DFT results

When MgScAu2 (space group P63/mmc) is calculated with r2SCAN, the E_f is -0.74 eV atom⁻¹.